DFT results

near-interface oxygen vacancy in a-SiO₂/a-InGaZnO₄, a-SiO₂ side, 1.6 Å from interface 1, local coordination 2 Si + 1 Zn
functional: HSE
remark: one site in one model
total spin magnetic moment (q = +1): 1 μB
shortest Si-Zn internuclear distance across the vacancy with the defect in charge state +1: 2.99 Å
Hirshfeld spin moment of the Si atom carrying the most spin, charge state +1: 0.33 μB

interstitial C near the SiO₂/4H-SiC interfaces on both polar faces, 3.3 Å into the amorphous SiO2 from interface 1, the Si face, (0001), of 4H-SiC against SiO2, bonded to 1 O + 1 Si at charge +2, bonded to 1 O + 2 Si at charge -2
functional: HSE
remark: one site in one model
total spin magnetic moment (q = +1): 1 μB
closest-neighbor bond length of the C atom, to O, charge state +1: 1.198 Å
intrinsic atomic orbital (IAO) partial charge of C in charge state +1: 0.17 e
Hirshfeld spin moment of the C atom carrying the most spin, charge state +1: 0.61 μB

interstitial H near the interface of SiO2 on Si(110), 0.0 Å into the Si from interface 2, bonded to 1 O at charge +1, bonded to 1 Si at charge -1
functional: HSE
remark: one site in one model
total spin magnetic moment (q = -1): 0.00 μB
closest-neighbor bond length of the H atom, to Si, charge state -1: 1.521 Å
intrinsic atomic orbital (IAO) partial charge of H in charge state -1: -0.17 e

an O vacancy with added N near the interface of amorphous Al2O3 on amorphous InGaZnO4, 2.0 Å into the amorphous Al2O3 from interface 1
functional: HSE
remark: one site in one model
total spin magnetic moment (q = -1): 0.00 μB
closest-neighbor bond length of the N atom, to Al, charge state -1: 1.821 Å
intrinsic atomic orbital (IAO) partial charge of N in charge state -1: -1.10 e